Simulation summary

Calculations on Al-site Bi in AlTa3C2 MAX phase (1 in 8) with MACE-MPA-0 (machine-learned potential) yield a substitution energy E_sub of 2.1 eV.
Calculations on Np-site Y in NpN in Fm-3m (1 in 16) with MACE-MPA-0 (machine-learned potential) yield a substitution energy E_sub of -0.9 eV.
With DFT-PBEsol, we obtain for Ge-site Al in Hf2Ge in I4/mcm (1 in 8) a substitution energy E_sub of 1.2 eV.
Calculations on I substituting for Se in LiAgGa2Se4 in I-4 (1 in 20) with DFT-PBEsol yield a substitution energy E_sub of 1.3 eV.
With DFT-HSE06, we obtain for S substituting for N (4-fold site) in Ba5TaN4F2 in Cm (1 in 12) (remark: doubtful: the cell isn't fully relaxed) a substitution energy E_sub of -0.7 eV.
With optB88-vdW, we obtain for Al-site Pb in AlCuY in P31m (1 in 9) (remark: doubtful: it includes the strain energy of another functional's geometry) a substitution energy E_sub of 0.8 eV.
Calculations on F-site Br (site 2 of 6) in TiBa2OF6 in Cc (1 in 24) with DFT-PBEsol yield a substitution energy E_sub of 3.4 eV.
With r²SCAN+SOC, we obtain for N-site C (site 2 of 2) in WTaN in P31m (1 in 9) a substitution energy E_sub of 0.5 eV.
With DFT-r2SCAN, we obtain for Al-site Ge in AlPt7 in Fm-3m (1 in 4) a substitution energy E_sub of 1.6 eV.
Calculations on Tl-site In in TlPdY in P31m (1 in 9) with SOGGA (remark: doubtful: it includes the strain energy of another functional's geometry) yield a substitution energy E_sub of -0.4 eV.
Calculations on Sr substituting for Na in Na2UO4 in Pbam (1 in 8) with MACE-MPA-0 (machine-learned potential) yield a substitution energy E_sub of -2.5 eV.
With AM05, we obtain for As-site Ge in Al2InAs2Sb in I-4m2 (1 in 10) (remark: doubtful: it includes the strain energy of another functional's geometry) a substitution energy E_sub of 1.3 eV.
Calculations on vanadium-site Ti in WV2B6 in P6/mmm (1 in 6) with DFT-r2SCAN yield a substitution energy E_sub of -1.2 eV.
Calculations on P substituting for In in InNbO4 in P2/c (1 in 4) with DFT-HSE06 (remark: doubtful: it includes the strain energy of another functional's geometry) yield a substitution energy E_sub of 1.9 eV.
Calculations on Ga substituting for Au (site 1 of 3) in Ca3Au4 in R-3 (1 in 16) with PET-OMAD-S (machine-learned potential) yield a substitution energy E_sub of 0.8 eV.
Calculations on Be substituting for Al (site 3 of 3) in Al6As5Sb in P-4m2 (1 in 12) with r²SCAN+D3(BJ)-ATM+SOC (remark: doubtful: it includes the strain energy of another functional's geometry) yield a substitution energy E_sub of 0.9 eV.
Calculations on Ge substituting for Al in Hf2Cr3Al in R-3m (1 in 4) with DFT-r2SCAN yield a substitution energy E_sub of -0.6 eV.
With DFT-HSE06, we obtain for Ge-site Pb in Pd2LaGeSb in Cmme (1 in 6) a substitution energy E_sub of 0.8 eV.
Calculations on W substituting for Al (site 1 of 4) in kyanite (Al2SiO5) in P-1 (1 in 8) with DFT-r2SCAN yield a substitution energy E_sub of 6.7 eV.
Calculations on Ge substituting for In in Sc2InN3 in P2/m (1 in 4) with DFT-HSE06 (remark: doubtful: it includes the strain energy of another functional's geometry) yield a substitution energy E_sub of 1.4 eV.
With MACE-MPA-0 (machine-learned potential), we obtain for Pb-site Sn in CrPbCs2Cl6 in I4/m (1 in 4) a substitution energy E_sub of 0.3 eV.
With DFT-PBEsol, we obtain for Ti-site Ce in rutile (TiO2) (1 in 8) a substitution energy E_sub of 0.2 eV.
With LAK, we obtain for Li substituting for Mg (8-fold site) in Mg5Au3 in P63/mcm (1 in 20) (remark: doubtful: it includes the strain energy of another functional's geometry) a substitution energy E_sub of -0.1 eV.
With DFT-HSE06, we obtain for Sr-site K in Pd7ScSr2P3 in I-4m2 (1 in 4) a substitution energy E_sub of 2.4 eV.